Computed values

Task: estimate the r2SCAN+rVV10 result for BiP [C2/m].
Answer: volume-normalised absorption cross-section of a small spherical particle in water over 400–700 nm 21 μm²/μm³ and volume-normalised absorption cross-section of a small spherical particle in water over 700–1350 nm 4.9 μm²/μm³

Q: What does r2SCAN+U give for rhombohedral Cr3Mn2LiO8 [R3m, No. 160]?
A: The net magnetization is 0.50 Bohr magnetons per atom.

Q: What does r2SCAN+rVV10 give for tetragonal RhBaGe [P4/nmm, No. 129]?
A: The Ba 5p orbital occupancy per atom is 6.0, the barycentre of the filled part of the Ba 5p band referenced to the Fermi energy is -14.14 eV, the Rh 4d orbital occupancy per atom is 8.4, the barycentre of the filled part of the Rh 4d band referenced to the Fermi energy is -2.88 eV, the Ge 4s orbital occupancy per atom is 1.6 and the barycentre of the filled part of the Ge 4s band referenced to the Fermi energy is -8.81 eV.

Task: estimate the r2SCAN result for orthorhombic AlNb2Ta3 [Cmmm, No. 65].
Answer: cell volume per atom 17.6 Å³/atom

Task: estimate the r2SCAN result for orthorhombic CdAsP [I212121, No. 24].
Answer: elastic stiffness constant C44 37.8 GPa, elastic stiffness constant C55 40.4 GPa and elastic stiffness constant C66 33.3 GPa

Task: estimate the r2SCAN+rVV10 result for monoclinic C14H16N2O6S2 [P21/c, No. 14].
Answer: m*_DOS (electrons) 11 mₑ, effective density of states in the conduction band at 300 K 9.4e+20 per cm³, splitting between the lowest and second-lowest conduction bands 0.00 eV, hole effective mass m_h* 13 mₑ, DOS effective mass m*_DOS (holes) 8.2 mₑ and N_v at 300 K 5.9e+20 per cm³

Q: What does r2SCAN give for cubic RhMgSc2 [Fm-3m, No. 225]?
A: The shortest Sc–Mg bond length is 2.91 Å and the shortest Sc–Rh bond length is 2.91 Å.

Q: What does r2SCAN give for tetragonal AuZr2Hf [P4/mmm, No. 123]?
A: The spectral reflectance R(λ) at 450 nm is 53 %, the spectral reflectance R(λ) at 550 nm is 65 %, the spectral reflectance R(λ) at 633 nm is 65 % and the spectral reflectance R(λ) at 650 nm is 64 %.

Q: What does r2SCAN give for YbHg [Pm-3m]?
A: The spectral reflectance R(λ) at 450 nm is 58 %, the spectral reflectance R(λ) at 550 nm is 54 %, the spectral reflectance R(λ) at 633 nm is 61 % and the spectral reflectance R(λ) at 650 nm is 62 %.

Q: What does r2SCAN+U give for trigonal VCd2Tl3F9 [P-3m1, No. 164]?
A: The m*_DOS (electrons) is 0.81 mₑ, the effective density of states in the conduction band at 300 K is 1.8e+19 per cm³, the energy separation to the next conduction band of the same spin is 0.91 eV, the opposite-spin CB edge relative to the overall CB minimum is 0.05 eV, the DOS effective mass m*_DOS (holes) is 35 mₑ and the N_v at 300 K is 5.2e+21 per cm³.

Q: What does r2SCAN give for Rb4PaF10 [C2/m]?
A: The N_v at 300 K is 1.6e+21 per cm³, the E(VB) − E(VB−1) in the spin channel of the valence-band maximum is 0.02 eV and the separation of the valence-band edges of the two spin channels is 0.00 eV.

Task: estimate the r2SCAN result for orthorhombic GaRh5Nb4 [Pmmm, No. 47].
Answer: electric field gradient V_zz at Ga 6.24 ×10²¹ V/m², Ga-site field-gradient asymmetry parameter 0.44, Ga quadrupolar coupling magnitude 25.8 MHz and highest zero-field quadrupole resonance frequency of the Ga nuclei 13.3 MHz

Q: What does r2SCAN+rVV10 give for triclinic C12H38CuO14S8 [P-1, No. 2]?
A: The net magnetization is 0.01 Bohr magnetons per atom.

Q: What does r2SCAN+rVV10 give for the 121Sb Mössbauer spectrum of Th5Sb4As [R-3m]?
A: The mean isomer shift δ with respect to InSb is 1.42 mm/s.

Task: estimate the r2SCAN result for orthorhombic Ga4AuPtSr2 [Amm2, No. 38].
Answer: D(E_F) with spin-orbit interaction 0.39 per eV per atom

Task: estimate the r2SCAN result for monoclinic VInCa2O6 [P21/c, No. 14].
Answer: m_h* along b 4.4 mₑ, hole eff. mass (21° from ab-plane normal) 4.4 mₑ and effective hole mass 14° away from the [10−1] direction 5.6 mₑ